First-principles data

Ge3Si(010) [Pmc21], 6.9 Å thick hydrogen-passivated film by HSE12 => electron affinity (EA) 3.02 eV
α-cristobalite O2Si(001), slab thickness = 7.0 Å by N12-SX => electron affinity (EA) 3.72 eV [measured: O2Si (amorphous): electron affinity 0.9 eV (300 K, approximate)]
BiFO3S(010) [P21/m], slab thickness = 7.1 Å by r²SCAN => electron affinity (EA) 2.88 eV
Li2NbO3 [C2/m], (010) surface, 4.4 Å film by r²SCAN+D3(BJ)-ATM => electron affinity (EA) 2.25 eV